First-principles data

compound, symmetry, system, method, result, measured
TaV5Rh2, P-4m2, "neutral Rh-on-V antisite (site 1 of 2), 32-atom cell", DFT-PBEsol, density of states within about 0.4 eV of the Fermi level 1.004 states/eV per atom, -
Hf₃NiSi₃, "C2/m, monoclinic", "iron replacing nickel, 1 in 6", hybrid DFT (HSE06), density of states within about 0.4 eV of the Fermi level 0.321 states/eV per atom, -
MgCdCuZn₃O₆, "P3, trigonal", -, AM05, density of states within about 0.4 eV of the Fermi level 0.406 states/eV per atom; spin polarisation near the Fermi level -63.61 %; largest spin moment on one atom 0.566 μB, -
Mn₃GaC, "R3̄m, rhombohedral", -, r²SCAN+rVV10, density of states within about 0.4 eV of the Fermi level 0.487 states/eV per atom; spin polarisation near the Fermi level -32.74 %; largest spin moment on one atom 3.138 μB, "Mn3GaC (cubic, Pm-3m): ordered moment 1.8 μB (for Mn, 4.2 K)"
V5Al, C2/m, "Nb substituting for V (site 1 of 3), 1 in 20", DFT-PBEsol, density of states within about 0.4 eV of the Fermi level 1.080 states/eV per atom, -
Pt₅Ni₇, "C2/m, monoclinic", "palladium replacing nickel (site 2 of 3), 1 in 21", hybrid DFT (HSE06), density of states within about 0.4 eV of the Fermi level 0.283 states/eV per atom; spin polarisation near the Fermi level -18.40 %; net spin moment of the cell 25.55 μB; largest spin moment on one atom 1.244 μB, -
PdAu₁₂Ag₃, "P4/mmm, tetragonal", "neutral hydrogen in an interstitial position, 32-atom cell", TASK, density of states within about 0.4 eV of the Fermi level 0.270 states/eV per atom, -
Nb₂MoCN₂, "P3m1, trigonal", -, HSEsol+SOC, density of states within about 0.4 eV of the Fermi level 0.121 states/eV per atom, -
Pt₃In₄, "R3̄m, rhombohedral", -, DFT (r2SCAN), density of states within about 0.4 eV of the Fermi level 0.396 states/eV per atom, -
Co4InSn4Pb3, Amm2, -, DFT (r2SCAN), density of states within about 0.4 eV of the Fermi level 0.673 states/eV per atom; energy of mixing from CoInSn and CoSnPb in the P4/mbm structure 1.552 meV/atom, -
BaPdAlSi₂, "I4̄m2, tetragonal", -, WC, density of states within about 0.4 eV of the Fermi level 0.284 states/eV per atom, -
β-W-type Nb₃In, -, "zirconium replacing indium, 1 in 8", DFT (r2SCAN), density of states within about 0.4 eV of the Fermi level 1.122 states/eV per atom, -
ScNbC₂, "P6₃/mmc, hexagonal", "tungsten replacing scandium, 1 in 8", rVV10, density of states within about 0.4 eV of the Fermi level 0.361 states/eV per atom, -
Sc₂Pt₄ZnSi₃, "P4̄m2, tetragonal", "neutral zinc antisite on the silicon site (8-fold site), 30-atom cell", DFT (r2SCAN), density of states within about 0.4 eV of the Fermi level 0.547 states/eV per atom, -
ZrIrP, "Pnma, orthorhombic", -, optB88-vdW, density of states within about 0.4 eV of the Fermi level 0.249 states/eV per atom, -
Fe₁₁Si₅, "Pm3̄m, cubic", -, DFT-PBEsol, density of states within about 0.4 eV of the Fermi level 0.774 states/eV per atom; spin polarisation near the Fermi level 39.67 %; largest spin moment on one atom 2.562 μB, -
Ag₂Cu, "P3̄m1, trigonal", "cadmium replacing silver (site 1 of 3), 1 in 24", DFT (r2SCAN), density of states within about 0.4 eV of the Fermi level 0.266 states/eV per atom, -
Ni₇Ge, "Fm3̄m, cubic", "silicon replacing germanium, 1 in 4", DFT (r2SCAN), density of states within about 0.4 eV of the Fermi level 0.936 states/eV per atom; spin polarisation near the Fermi level -59.75 %; largest spin moment on one atom 0.780 μB, -
VSnS₃Te, "P3m1, trigonal", -, r²SCAN+D3(BJ), density of states within about 0.4 eV of the Fermi level 0.332 states/eV per atom; spin polarisation near the Fermi level 73.92 %; largest spin moment on one atom 1.433 μB, -
BaSr₂AlO, "Pmmm, orthorhombic", "neutral strontium vacancy, 30-atom cell", hybrid DFT (HSE06), density of states within about 0.4 eV of the Fermi level 0.589 states/eV per atom, -
Y₂ScAs₂, "P4/mbm, tetragonal", "antimony replacing arsenic, 1 in 12", DFT (LDA), density of states within about 0.4 eV of the Fermi level 0.779 states/eV per atom, -
HfIrGa₅, "P4/mmm, tetragonal", "neutral hafnium self-interstitial, 28-atom cell", DFT-PBEsol, density of states within about 0.4 eV of the Fermi level 0.360 states/eV per atom, -
La₆CuSe₅, "C2/m, monoclinic", -, DFT (r2SCAN), density of states within about 0.4 eV of the Fermi level 0.615 states/eV per atom, -
Zr5C4N, C2/m, -, HISS, density of states within about 0.4 eV of the Fermi level 0.117 states/eV per atom, -